{"formula": "ordered In0.2Ga0.4Al0.4Sb0.8As0.2", "sg": "Cm", "xc": "PBE", "energy of mixing from InGa2Al2Sb5 and InGa2Al2As5 in the Cm structure [meV/atom]": 17.15}